{"compound": "BaV2F12", "space_group": "P1", "system": "sheet, 1 layer", "method": "r²SCAN+D3(BJ)", "mean distance to the nearest neighbour [Å]": 1.840, "height between the outermost atoms [Å]": 7.751, "lattice constant a [Å]": 4.845, "lattice constant b [Å]": 9.387}
{"compound": "VNi5", "space_group": "Cmmm", "system": "(100) surface, 7.0 Å film", "method": "r²SCAN", "mean distance to the nearest neighbour [Å]": 2.379, "distance between the film's outermost nuclei [Å]": 5.219, "shortest distance between two atoms [Å]": 2.364}
{"compound": "NaN3", "space_group": "R-3m", "system": "(11-20) surface, 10.9 Å film", "method": "HSE", "mean distance to the nearest neighbour [Å]": 1.485, "distance between the film's outermost nuclei [Å]": 9.152, "shortest distance between two atoms [Å]": 1.165}
{"compound": "Zn2STe", "space_group": "R3m", "system": "(11-20) surface, 8.1 Å film", "method": "r²SCAN", "mean distance to the nearest neighbour [Å]": 2.366, "distance between the film's outermost nuclei [Å]": 7.022, "shortest distance between two atoms [Å]": 2.263}
{"compound": "Sc3FeC4", "space_group": "Immm", "system": "(010) surface, 8.6 Å film", "method": "r²SCAN", "mean distance to the nearest neighbour [Å]": 1.811, "distance between the film's outermost nuclei [Å]": 7.695, "shortest distance between two atoms [Å]": 1.341}
{"compound": "rhombohedral Cu5Al2(0001)", "space_group": "R-3m", "system": "14.3 Å film", "method": "r²SCAN", "mean distance to the nearest neighbour [Å]": 2.539, "distance between the film's outermost nuclei [Å]": 12.21, "shortest distance between two atoms [Å]": 2.529}
{"compound": "hexagonal FeGa2Al6(10-10)", "space_group": "P-62m", "system": "12.1 Å film", "method": "r²SCAN", "mean distance to the nearest neighbour [Å]": 2.518, "distance between the film's outermost nuclei [Å]": 10.54, "shortest distance between two atoms [Å]": 2.435}
{"compound": "matlockite-type BaFI(100)", "system": "11.5 Å film", "method": "GGA-PBEsol", "mean distance to the nearest neighbour [Å]": 2.883, "distance between the film's outermost nuclei [Å]": 9.635, "shortest distance between two atoms [Å]": 2.529}
{"compound": "hexagonal Ba2Ga3Si(11-20)", "space_group": "P-6m2", "system": "6.5 Å film", "method": "r²SCAN", "mean distance to the nearest neighbour [Å]": 2.763, "distance between the film's outermost nuclei [Å]": 4.697, "shortest distance between two atoms [Å]": 2.390}
{"compound": "monoclinic Bi3Sb2Te2(100)", "space_group": "C2/m", "system": "14.4 Å film", "method": "r²SCAN", "mean distance to the nearest neighbour [Å]": 3.009, "distance between the film's outermost nuclei [Å]": 12.41, "shortest distance between two atoms [Å]": 2.917}
{"compound": "hexagonal Li2ZnSi(0001)", "space_group": "P63/mmc", "system": "4.1 Å film", "method": "r²SCAN", "mean distance to the nearest neighbour [Å]": 2.515, "distance between the film's outermost nuclei [Å]": 2.612, "shortest distance between two atoms [Å]": 2.417}
{"compound": "BaRu2Ge2", "space_group": "Fddd", "system": "(100) surface, 11.0 Å film", "method": "r²SCAN", "mean distance to the nearest neighbour [Å]": 2.577, "distance between the film's outermost nuclei [Å]": 9.564, "shortest distance between two atoms [Å]": 2.337}
{"compound": "Fe2Ga2S5", "space_group": "P-3m1", "system": "sheet, 2 layers", "method": "r²SCAN+rVV10", "remark": "not the ground state", "mean distance to the nearest neighbour [Å]": 2.321, "height between the outermost atoms [Å]": 26.94, "mean spacing of the layers [Å]": 15.06}
{"compound": "trigonal Pd7Cu4Ga(10-10)", "space_group": "P-3m1", "system": "3.7 Å film", "method": "r²SCAN", "mean distance to the nearest neighbour [Å]": 2.469, "distance between the film's outermost nuclei [Å]": 2.420, "shortest distance between two atoms [Å]": 2.414}
{"compound": "rhombohedral CuAlF6(11-20)", "space_group": "R-3", "system": "4.8 Å film", "method": "r²SCAN", "mean distance to the nearest neighbour [Å]": 1.733, "distance between the film's outermost nuclei [Å]": 5.381, "shortest distance between two atoms [Å]": 1.657}
{"compound": "monoclinic Y6CSe3S2(100)", "space_group": "C2/m", "system": "9.5 Å film", "method": "r²SCAN", "mean distance to the nearest neighbour [Å]": 2.624, "distance between the film's outermost nuclei [Å]": 9.065, "shortest distance between two atoms [Å]": 2.408}
{"compound": "Cd4HgSeTe4", "space_group": "Cm", "system": "(010) surface, 4.5 Å film", "method": "HSE", "mean distance to the nearest neighbour [Å]": 2.692, "distance between the film's outermost nuclei [Å]": 3.062, "shortest distance between two atoms [Å]": 2.578}
{"compound": "rhombohedral Cd2Zn3Se5(11-20)", "space_group": "R3m", "system": "6.1 Å film", "method": "HSE", "mean distance to the nearest neighbour [Å]": 2.457, "distance between the film's outermost nuclei [Å]": 4.668, "shortest distance between two atoms [Å]": 2.395}
{"compound": "monoclinic CuAg3Br2Cl6", "space_group": "Cm", "method": "r²SCAN+D3(BJ)", "remark": "doubtful: the cells may be in different spin or electronic states, so their differences needn't come from the stated change", "mean distance to the nearest neighbour [Å]": 2.393, "mean distance from Ag to its 4 nearest neighbours [Å]": 2.521, "mean distance from Cu to its 4 nearest neighbours [Å]": 2.246}
{"compound": "cubic YScInAl(110)", "space_group": "F-43m", "system": "5.0 Å film", "method": "r²SCAN", "mean distance to the nearest neighbour [Å]": 3.050, "distance between the film's outermost nuclei [Å]": 3.255, "shortest distance between two atoms [Å]": 2.999}
{"compound": "VAl5", "system": "(10-10) film, about 13 Å thick ({11-20} on the underlying hexagonal axes), with Tl for the outermost Al", "method": "GGA-PBEsol", "mean distance to the nearest neighbour [Å]": 2.735, "height between the outermost atoms [Å]": 13.03, "distance from a replaced site to the nearest atom of the rest of the film [Å]": 2.913}
{"compound": "hexagonal Y3RhIn2Al3(10-10)", "space_group": "P-62m", "system": "18.5 Å film", "method": "r²SCAN", "mean distance to the nearest neighbour [Å]": 2.783, "distance between the film's outermost nuclei [Å]": 17.07, "shortest distance between two atoms [Å]": 2.670}
{"compound": "rhombohedral InBiTe2(11-20)", "space_group": "R-3m", "system": "9.0 Å film", "method": "r²SCAN", "mean distance to the nearest neighbour [Å]": 3.015, "distance between the film's outermost nuclei [Å]": 6.815, "shortest distance between two atoms [Å]": 2.953}
{"compound": "tetragonal IrPt4Ni5(110)", "space_group": "P4/mmm", "system": "7.6 Å film", "method": "r²SCAN", "mean distance to the nearest neighbour [Å]": 2.554, "distance between the film's outermost nuclei [Å]": 5.719, "shortest distance between two atoms [Å]": 2.487}
{"compound": "tetragonal LaVO4(100)", "space_group": "P4/nbm", "system": "5.7 Å film", "method": "HSE", "mean distance to the nearest neighbour [Å]": 1.819, "distance between the film's outermost nuclei [Å]": 4.719, "shortest distance between two atoms [Å]": 1.673}
{"compound": "tetragonal SmRuGe(100)", "space_group": "P4/nmm", "system": "4.3 Å film", "method": "GGA-PBEsol", "mean distance to the nearest neighbour [Å]": 2.536, "distance between the film's outermost nuclei [Å]": 2.329, "shortest distance between two atoms [Å]": 2.442}
{"compound": "tetragonal CoPt(001)", "space_group": "P4/nmm", "system": "14.4 Å film", "method": "GGA-PBEsol", "mean distance to the nearest neighbour [Å]": 2.520, "distance between the film's outermost nuclei [Å]": 12.30, "shortest distance between two atoms [Å]": 2.448}
{"compound": "tetragonal BaMgGa3(100)", "space_group": "I-4m2", "system": "9.0 Å film", "method": "GGA-PBEsol", "mean distance to the nearest neighbour [Å]": 2.799, "distance between the film's outermost nuclei [Å]": 7.146, "shortest distance between two atoms [Å]": 2.569}
{"compound": "trigonal MnFe(10-10)", "space_group": "P-3m1", "system": "6.3 Å film", "method": "GGA-PBEsol", "remark": "doubtful", "mean distance to the nearest neighbour [Å]": 2.373, "distance between the film's outermost nuclei [Å]": 4.790, "shortest distance between two atoms [Å]": 2.366}
{"compound": "tetragonal MgCd4S5(100)", "space_group": "I-4m2", "system": "4.1 Å film", "method": "HSE", "mean distance to the nearest neighbour [Å]": 2.431, "distance between the film's outermost nuclei [Å]": 2.459, "shortest distance between two atoms [Å]": 2.364}
{"compound": "Ti4AgZn", "system": "film, in (110) orientation,, about 8 Å thick, with Li for the outermost Ag", "method": "GGA-PBEsol", "mean distance to the nearest neighbour [Å]": 2.698, "height between the outermost atoms [Å]": 6.585, "distance from a replaced site to the nearest atom of the rest of the film [Å]": 2.950}
{"compound": "trigonal Rh3Zn2Sb(11-20)", "space_group": "P-3m1", "system": "8.7 Å film", "method": "r²SCAN", "mean distance to the nearest neighbour [Å]": 2.570, "distance between the film's outermost nuclei [Å]": 6.971, "shortest distance between two atoms [Å]": 2.536}